Q: What does DFT-PBEsol give for ordered AlP0.5Sb0.5 [P3m1]?
A: The elastic constant C33 is 136.2 GPa, the elastic constant C44 is 27.42 GPa, the Poisson's ratio (Hill average) is 0.275, the Vickers hardness (empirical estimate) is 5.155 GPa, the longitudinal speed of sound in a polycrystal is 5.656 km/s and the transverse speed of sound in a polycrystal is 3.150 km/s.

Q: What does AM05 give for niobium phosphide [P-6m2]?
A: The elastic constant C33 is 417.1 GPa and the elastic constant C44 is 202.5 GPa.

Task: estimate the DFT-PBEsol result for 4H-ZnS [P63mc] (started as P63mc (form 1)).
Answer: elastic constant C33 170.4 GPa, elastic constant C44 30.96 GPa and energy relative to the wurtzite structure -0.11 meV/atom

Q: What does DFT (r2SCAN) give for HgZnTe2 [P-4m2]?
A: The elastic constant C33 is 60.50 GPa, the elastic constant C44 is 25.80 GPa, the Poisson's ratio (Hill average) is 0.316, the longitudinal speed of sound in a polycrystal is 3.192 km/s, the transverse speed of sound in a polycrystal is 1.655 km/s and the elastic Debye temperature is 174.1 K.